Simulation summary

B1 InAs
functional: DFT (PBEsol)
ρ: 6.994 g cm⁻³
mean NN distance: 2.824 angstrom
lattice parameter a: 5.648 angstrom
As-site bond length averaged over the 6 nearest neighbours: 2.824 angstrom
experiment: InAs (zincblende, F-43m): density = 5.7 g/cm³ (298 K)